## Ra2SrCl6 (radium strontium chloride) (P-3m1)
r²SCAN+rVV10 results
static dielectric constant: 7

## HoTiTaO6 (holmium titanium tantalum oxide) (Pna21)
DFT-r2SCAN results
static dielectric constant: 41
experimental value: HoTiTaO6 (euxenite, Pbcn): static permittivity = 23.1 (ceramic, at microwave frequency)

## Ba3In2WO9 (barium indium tungsten oxide) (P-3m1)
DFT-r2SCAN results
static dielectric constant: 32

## scheelite-type scandium vanadate (I41/a)
DFT-r2SCAN results
static dielectric constant: 22

## K2AuP (potassium gold phosphide) (Cmcm)
r²SCAN+rVV10 results
static dielectric constant: 11

## K4Li3Be3(BF4)F12 (P3)
r²SCAN+rVV10 results
static dielectric constant: 4

## Ca(BF4)2 (calcium tetrafluoroborate) (I4/m)
r²SCAN+rVV10 results
static dielectric constant: 4

## CuSbS2 (copper antimony disulfide) (Cmc21)
DFT-r2SCAN results
static dielectric constant: 15
experimental value: CuSbS2 (Pnma): static permittivity = 100 (295 K, at 10 GHz, along chain axis)

## Li4CdP2 (lithium cadmium phosphide) (R-3m)
r²SCAN+rVV10 results
static dielectric constant: 9

## MoO3 (molybdenum trioxide) (P21)
HSE06+D3 results
static dielectric constant: 17
experimental value: MoO3 (phase not stated): static permittivity = 12 (77 K, at 10 kHz)

## Na5H(OH)4 (C2)
DFT-r2SCAN results
static dielectric constant: 8

## K2CdSnS4 (potassium cadmium tin sulfide) (Pc)
DFT-r2SCAN results
static dielectric constant: 8

## HgGaBSe4 (Pc)
r²SCAN+rVV10 results
static dielectric constant: 12

## KGe2SiP3 (Pmc21)
r²SCAN+rVV10 results
static dielectric constant: 9

## Na2AlBS4 (C2)
r²SCAN+rVV10 results
static dielectric constant: 9

## NaCdPO4 (sodium cadmium phosphate) (Pnma)
r²SCAN+rVV10 results
static dielectric constant: 7